Calculations on a Zn atom (bonded to 5 O; 3.76 Å from the defect) at an O vacancy with one H 4.0 Å away (charge -1; as H on metal; the missing O was bonded to 2 In and 2 Zn; the metals nearest to the vacant site are In at 1.3 Å, In at 1.7 Å, In at 2.8 Å, Zn at 3.8 Å and Ga at 3.8 Å) in non-crystalline In–Ga–Zn oxide with [In]:[Ga]:[Zn] = 3:1:2 with r2SCAN meta-GGA (remark: not checked against measurements; a learned potential made the glass; metals trap two of the electrons, and in HSE06 such forms are almost never as stable as charge +1; without the cell's charged background, about 0.2 eV higher per unit of positive charge; with the core hole its sign may differ) yield an initial-state Zn 1s binding energy relative to the average for zinc in the defect-free film of -0.59 eV and an initial-state Zn 1s core-level binding energy shift relative to the same atom in the defect-free structure of -0.15 eV.

With r2SCAN meta-GGA, we obtain for a Zn atom (bonded to 5 O; 4.00 Å from the defect) at an O vacancy holding one H (charge +1; as H on metal; the missing O was bonded to 1 In and 2 Ga; nearest metals Ga at 1.9 Å, Ga at 2.2 Å, In at 2.8 Å, In at 3.4 Å and In at 3.5 Å) in amorphous In-Ga-Zn oxide (In:Ga:Zn = 3:1:1) (remark: not checked against measurements; a learned potential made the glass; without the cell's charged background, about 0.2 eV higher per unit of positive charge; with the core hole its sign may differ) an initial-state Zn 1s binding energy relative to the average for zinc in the defect-free film of -0.42 eV and an initial-state Zn 1s core-level binding energy shift relative to the same atom in the defect-free structure of -0.16 eV.

Calculations on a Zn atom (bonded to 4 O; 2.46 Å from the defect) at an O vacancy holding two H (charge 0; as two H on metals; the missing O was bonded to 2 In and 1 Zn; nearest metals Zn at 1.8 Å, In at 1.9 Å, In at 2.4 Å, In at 3.1 Å and Zn at 3.6 Å) in amorphous In-Zn mixed oxide with a molar In-to-Zn ratio of 1:2 with r2SCAN meta-GGA (remark: not checked against measurements; a learned potential made the glass; with the core hole its sign may differ) yield an initial-state Zn 1s binding energy relative to the average for zinc in the defect-free film of 0.05 eV and an initial-state Zn 1s core-level binding energy shift relative to the same atom in the defect-free structure of 0.27 eV.

Calculations on a Zn atom (bonded to 4 O; 3.54 Å from the defect) at interstitial H (charge +1; as a hydroxyl; nearest metals Zn at 2.4 Å, In at 2.6 Å, In at 2.7 Å, In at 2.7 Å and Zn at 3.0 Å) in amorphous In-Zn mixed oxide with a molar In-to-Zn ratio of 2:1 with r2SCAN meta-GGA (remark: not checked against measurements; a learned potential made the glass; includes a lasting rearrangement of the glass; without the cell's charged background, about 0.2 eV higher per unit of positive charge; with the core hole its sign may differ) yield an initial-state Zn 1s binding energy relative to the average for zinc in the defect-free film of -0.11 eV and an initial-state Zn 1s core-level binding energy shift relative to the same atom in the defect-free structure of -0.06 eV.

With r2SCAN meta-GGA, we obtain for a Zn atom (bonded to 4 O; 3.61 Å from the defect) at interstitial H (charge -1; as H on metal; nearest metals Zn at 1.6 Å, In at 2.2 Å, Zn at 2.6 Å, Ga at 2.7 Å and Ga at 3.1 Å) in non-crystalline In–Ga–Zn oxide with [In]:[Ga]:[Zn] = 1:3:6 (remark: not checked against measurements; a learned potential made the glass; usually not the lowest form at this charge; includes a lasting rearrangement of the glass; without the cell's charged background, about 0.2 eV higher per unit of positive charge; with the core hole its sign may differ) an initial-state Zn 1s binding energy relative to the average for zinc in the defect-free film of 0.14 eV and an initial-state Zn 1s core-level binding energy shift relative to the same atom in the defect-free structure of -0.02 eV.

Calculations on a Zn atom (bonded to 3 O and 1 H; to 4 O without the defect; 1.83 Å from the defect) at an O vacancy holding one H (charge +1; as H on metal; the missing O was bonded to 1 Ga and 3 Zn; nearest metals Zn at 1.9 Å, Zn at 1.9 Å, Ga at 2.0 Å, Zn at 2.4 Å and Zn at 3.7 Å) in amorphous Ga-Zn mixed oxide with a molar Ga-to-Zn ratio of 1:1 with r2SCAN meta-GGA (remark: not checked against measurements; a learned potential made the glass; without the cell's charged background, about 0.2 eV higher per unit of positive charge; with the core hole its sign may differ) yield an initial-state Zn 1s binding energy relative to the average for zinc in the defect-free film of 0.92 eV and an initial-state Zn 1s core-level binding energy shift relative to the same atom in the defect-free structure of 0.94 eV.

Calculations on a Zn atom (bonded to 4 O; 3.89 Å from the defect) at an O vacancy (charge +2; the missing O was bonded to 1 In and 2 Ga; nearest metals Ga at 2.6 Å, In at 2.6 Å, Ga at 2.8 Å, Ga at 3.0 Å and Ga at 3.2 Å) in non-crystalline In–Ga–Zn oxide with [In]:[Ga]:[Zn] = 1:4:1 with r2SCAN meta-GGA (remark: not checked against measurements; a learned potential made the glass; without the cell's charged background, about 0.2 eV higher per unit of positive charge; with the core hole its sign may differ) yield an initial-state Zn 1s binding energy relative to the average for zinc in the defect-free film of 0.36 eV and an initial-state Zn 1s core-level binding energy shift relative to the same atom in the defect-free structure of 0.18 eV.

Calculations on a Zn atom (bonded to 4 O; 3.53 Å from the defect) at an O vacancy holding two H (charge 0; as two H on metals; the missing O was bonded to 2 In and 2 Zn; nearest metals Zn at 2.1 Å, Zn at 2.1 Å, In at 2.2 Å, In at 2.8 Å and Zn at 3.2 Å) in amorphous In-Zn mixed oxide with a molar In-to-Zn ratio of 1:5 with r2SCAN meta-GGA (remark: not checked against measurements; a learned potential made the glass; with the core hole its sign may differ) yield an initial-state Zn 1s binding energy relative to the average for zinc in the defect-free film of 0.16 eV and an initial-state Zn 1s core-level binding energy shift relative to the same atom in the defect-free structure of -0.03 eV.

Calculations on a Zn atom (bonded to 4 O; 2.70 Å from the defect) at an O vacancy holding one H (charge -1; as H on metal; the missing O was bonded to 1 In and 2 Ga; nearest metals Ga at 1.9 Å, In at 2.0 Å, Ga at 2.5 Å, Zn at 2.7 Å and In at 3.1 Å) in non-crystalline In–Ga–Zn oxide with [In]:[Ga]:[Zn] = 1:2:1 with r2SCAN meta-GGA (remark: not checked against measurements; a learned potential made the glass; metals trap two of the electrons, and in HSE06 such forms are almost never as stable as charge +1; includes a lasting rearrangement of the glass; without the cell's charged background, about 0.2 eV higher per unit of positive charge; with the core hole its sign may differ) yield an initial-state Zn 1s binding energy relative to the average for zinc in the defect-free film of -0.17 eV and an initial-state Zn 1s core-level binding energy shift relative to the same atom in the defect-free structure of 0.04 eV.

Calculations on a Zn atom (bonded to 4 O; 3.78 Å from the defect) at an O vacancy holding one H (charge +1; as H on metal; the missing O was bonded to 3 Ga; nearest metals Ga at 1.8 Å, Ga at 1.9 Å, Ga at 2.5 Å, Zn at 3.4 Å and Zn at 3.6 Å) in amorphous Ga-Zn mixed oxide with a molar Ga-to-Zn ratio of 1:2 with r2SCAN meta-GGA (remark: not checked against measurements; a learned potential made the glass; includes a lasting rearrangement of the glass; without the cell's charged background, about 0.2 eV higher per unit of positive charge; with the core hole its sign may differ) yield an initial-state Zn 1s binding energy relative to the average for zinc in the defect-free film of 0.15 eV and an initial-state Zn 1s core-level binding energy shift relative to the same atom in the defect-free structure of 0.42 eV.

With r2SCAN meta-GGA, we obtain for a Zn atom (bonded to 4 O; 3.89 Å from the defect) at an O vacancy (charge +2; the missing O was bonded to 2 Ga and 2 Zn; nearest metals Ga at 2.1 Å, Zn at 2.2 Å, Zn at 2.4 Å, Ga at 2.4 Å and Zn at 3.2 Å) in non-crystalline In–Ga–Zn oxide with [In]:[Ga]:[Zn] = 2:1:3 (remark: not checked against measurements; a learned potential made the glass; without the cell's charged background, about 0.2 eV higher per unit of positive charge; with the core hole its sign may differ) an initial-state Zn 1s binding energy relative to the average for zinc in the defect-free film of -0.17 eV and an initial-state Zn 1s core-level binding energy shift relative to the same atom in the defect-free structure of 0.19 eV.

Calculations on a Zn atom (bonded to 5 O; to 4 O without the defect; 3.67 Å from the defect) at interstitial H (charge -1; as H on metal; nearest metals Zn at 1.6 Å, Ga at 2.2 Å, Ga at 2.6 Å, Ga at 3.0 Å and Zn at 3.1 Å) in amorphous In-Ga-Zn oxide (In:Ga:Zn = 1:1:4) with r2SCAN meta-GGA (remark: not checked against measurements; a learned potential made the glass; usually not the lowest form at this charge; includes a lasting rearrangement of the glass; without the cell's charged background, about 0.2 eV higher per unit of positive charge; with the core hole its sign may differ) yield an initial-state Zn 1s binding energy relative to the average for zinc in the defect-free film of 0.11 eV and an initial-state Zn 1s core-level binding energy shift relative to the same atom in the defect-free structure of -0.12 eV.

With r2SCAN meta-GGA, we obtain for a Zn atom (with a share of the trapped electrons; neighbours O at 1.99, 2.05 and 2.10 Å; nearest metal Zn at 2.61 Å; 1.9 Å from the defect) at an O vacancy holding one H (charge -1; as H on metal; the missing O was bonded to 4 Zn; nearest metals Zn at 1.9 Å, Zn at 2.0 Å, Zn at 2.1 Å, Zn at 2.2 Å and Zn at 3.4 Å) in amorphous Ga-Zn mixed oxide with a molar Ga-to-Zn ratio of 1:5 (remark: not checked against measurements; a learned potential made the glass; it may ionize in a larger cell; metals trap two of the electrons, and in HSE06 such forms are almost never as stable as charge +1; without the cell's charged background, about 0.2 eV higher per unit of positive charge; with the core hole its sign may differ) an initial-state Zn 1s binding energy relative to the average for zinc in the defect-free film of 0.32 eV and an initial-state Zn 1s core-level binding energy shift relative to the same atom in the defect-free structure of 0.56 eV.

With r2SCAN meta-GGA, we obtain for a Zn atom (neighbours O at 1.87, 1.93 and 2.15 Å; H at 1.54 Å; nearest metal Zn at 2.83 Å; 1.54 Å from the defect) at an O vacancy with one H 3.6 Å away (charge -1; as H on metal; the missing O was bonded to 1 In and 3 Zn; the metals nearest to the vacant site are In at 2.0 Å, Zn at 2.1 Å, In at 2.4 Å, In at 2.6 Å and Zn at 3.1 Å) in amorphous In-Zn mixed oxide with a molar In-to-Zn ratio of 1:1 (remark: not checked against measurements; a learned potential made the glass; it may ionize in a larger cell; metals trap two of the electrons, and in HSE06 such forms are almost never as stable as charge +1; without the cell's charged background, about 0.2 eV higher per unit of positive charge; with the core hole its sign may differ) an initial-state Zn 1s binding energy relative to the average for zinc in the defect-free film of 0.60 eV and an initial-state Zn 1s core-level binding energy shift relative to the same atom in the defect-free structure of 0.45 eV.

With r2SCAN meta-GGA, we obtain for a Zn atom (bonded to 4 O; 2.50 Å from the defect) at an O vacancy with one H 3.5 Å away (charge -1; as H on metal; the missing O was bonded to 1 In and 3 Zn; the metals nearest to the vacant site are Zn at 1.5 Å, Zn at 2.0 Å, Zn at 2.1 Å, In at 2.1 Å and In at 3.5 Å) in amorphous In-Zn mixed oxide with a molar In-to-Zn ratio of 1:3 (remark: not checked against measurements; a learned potential made the glass; it may ionize in a larger cell; metals trap two of the electrons, and in HSE06 such forms are almost never as stable as charge +1; without the cell's charged background, about 0.2 eV higher per unit of positive charge; with the core hole its sign may differ) an initial-state Zn 1s binding energy relative to the average for zinc in the defect-free film of -0.04 eV and an initial-state Zn 1s core-level binding energy shift relative to the same atom in the defect-free structure of -0.09 eV.

With r2SCAN meta-GGA, we obtain for a Zn atom (bonded to 4 O; 3.41 Å from the defect) at an O vacancy holding one H (charge +1; as H on metal; the missing O was bonded to 2 Ga and 1 Zn; nearest metals Ga at 1.7 Å, Zn at 2.0 Å, Ga at 2.5 Å, Zn at 2.9 Å and Ga at 3.1 Å) in amorphous Ga-Zn mixed oxide with a molar Ga-to-Zn ratio of 2:1 (remark: not checked against measurements; a learned potential made the glass; includes a lasting rearrangement of the glass; without the cell's charged background, about 0.2 eV higher per unit of positive charge; with the core hole its sign may differ) an initial-state Zn 1s binding energy relative to the average for zinc in the defect-free film of 0.08 eV and an initial-state Zn 1s core-level binding energy shift relative to the same atom in the defect-free structure of 0.01 eV.

With r2SCAN meta-GGA, we obtain for a Zn atom (with a share of the trapped electrons; neighbours O at 1.97, 1.98 and 2.06 Å; nearest metal In at 2.60 Å; 1.74 Å from the defect) at an O vacancy (charge 0; the missing O was bonded to 1 In and 2 Zn; nearest metals In at 1.3 Å, Zn at 1.7 Å, Zn at 2.7 Å, Zn at 2.8 Å and Zn at 3.2 Å) in non-crystalline In–Ga–Zn oxide with [In]:[Ga]:[Zn] = 5:1:6 (remark: not checked against measurements; a learned potential made the glass; includes a lasting rearrangement of the glass; with the core hole its sign may differ) an initial-state Zn 1s binding energy relative to the average for zinc in the defect-free film of 0.72 eV and an initial-state Zn 1s core-level binding energy shift relative to the same atom in the defect-free structure of 0.95 eV.

Calculations on a Zn atom (neighbours O at 2.08, 2.13, 2.15 and 2.15 Å; H at 1.58 Å; nearest metal Zn at 2.73 Å; 1.58 Å from the defect) at an O vacancy with one H 2.7 Å away (charge -1; as H on metal; the missing O was bonded to 1 In and 3 Zn; the metals nearest to the vacant site are In at 1.4 Å, Zn at 2.2 Å, Zn at 2.4 Å, Zn at 3.0 Å and In at 3.2 Å) in amorphous InGaZnO4 with r2SCAN meta-GGA (remark: not checked against measurements; a learned potential made the glass; metals trap two of the electrons, and in HSE06 such forms are almost never as stable as charge +1; includes a lasting rearrangement of the glass; without the cell's charged background, about 0.2 eV higher per unit of positive charge; with the core hole its sign may differ) yield an initial-state Zn 1s binding energy relative to the average for zinc in the defect-free film of 0.65 eV and an initial-state Zn 1s core-level binding energy shift relative to the same atom in the defect-free structure of 0.37 eV.

With r2SCAN meta-GGA, we obtain for a Zn atom (bonded to 4 O; 2.25 Å from the defect) at interstitial H (charge -1; as H on metal; nearest metals In at 1.8 Å, In at 1.9 Å, Zn at 2.2 Å, Zn at 3.5 Å and In at 3.5 Å) in amorphous In-Zn oxide (In:Zn = 5:1) (remark: not checked against measurements; a learned potential made the glass; usually not the lowest form at this charge; without the cell's charged background, about 0.2 eV higher per unit of positive charge; with the core hole its sign may differ) an initial-state Zn 1s binding energy relative to the average for zinc in the defect-free film of -0.06 eV and an initial-state Zn 1s core-level binding energy shift relative to the same atom in the defect-free structure of 0.02 eV.

With r2SCAN meta-GGA, we obtain for a Zn atom (bonded to 4 O; 3.86 Å from the defect) at an O vacancy holding two H (charge 0; as two H on metals; the missing O was bonded to 2 In, 1 Ga and 1 Zn; nearest metals Zn at 2.1 Å, Ga at 2.1 Å, In at 2.2 Å, In at 2.3 Å and In at 3.4 Å) in non-crystalline In–Ga–Zn oxide with [In]:[Ga]:[Zn] = 5:1:3 (remark: not checked against measurements; a learned potential made the glass; with the core hole its sign may differ) an initial-state Zn 1s binding energy relative to the average for zinc in the defect-free film of 0.14 eV and an initial-state Zn 1s core-level binding energy shift relative to the same atom in the defect-free structure of 0.02 eV.

With r2SCAN meta-GGA, we obtain for a Zn atom (bonded to 4 O; 3.94 Å from the defect) at interstitial H (charge -1; as a hydroxyl; nearest metals In at 2.4 Å, In at 2.7 Å, In at 2.8 Å, Ga at 2.9 Å and In at 3.4 Å) in non-crystalline In–Ga–Zn oxide with [In]:[Ga]:[Zn] = 10:1:1 (remark: not checked against measurements; a learned potential made the glass; the structure isn't a minimum in HSE06; it may ionize in a larger cell; metals trap two of the electrons, and in HSE06 such forms are almost never as stable as charge +1; includes a lasting rearrangement of the glass; without the cell's charged background, about 0.2 eV higher per unit of positive charge; with the core hole its sign may differ) an initial-state Zn 1s binding energy relative to the average for zinc in the defect-free film of 0.14 eV and an initial-state Zn 1s core-level binding energy shift relative to the same atom in the defect-free structure of 0.21 eV.

Calculations on a Zn atom (bonded to 4 O; 3.35 Å from the defect) at an O vacancy (charge +2; the missing O was bonded to 1 In, 1 Ga and 2 Zn; nearest metals Ga at 1.9 Å, Zn at 2.3 Å, Zn at 2.3 Å, In at 2.8 Å and Zn at 3.4 Å) in non-crystalline In–Ga–Zn oxide with [In]:[Ga]:[Zn] = 1:3:2 with r2SCAN meta-GGA (remark: not checked against measurements; a learned potential made the glass; without the cell's charged background, about 0.2 eV higher per unit of positive charge; with the core hole its sign may differ) yield an initial-state Zn 1s binding energy relative to the average for zinc in the defect-free film of 0.13 eV and an initial-state Zn 1s core-level binding energy shift relative to the same atom in the defect-free structure of 0.12 eV.